We ran PBEsol on the solute W on the (111) surface of Ir [Fm-3m] (unreconstructed, with the B step (close-packed, with a triangular microfacet), on the vicinal (332) surface with terraces 12.5 Å wide, one W per 8.1 Å of step, with W as an adatom on the terrace, in an hcp hollow) (remark: converged only to about 0.04 eV) and found that its work-function shift Δφ with respect to the clean surface is -0.87 eV. We ran PBEsol on the Cu solute atom at the (111) surface of Al [#225] (surface: vicinal (332) (unreconstructed), step: B (close-packed, triangular microfacet), terrace width: 13.1 Å, coverage: 1 Cu/8.5 Å of step, configuration: step-attached adatom) (remark: converged only to about 0.04 eV) and found that its work-function shift Δφ with respect to the clean surface is 0.06 eV.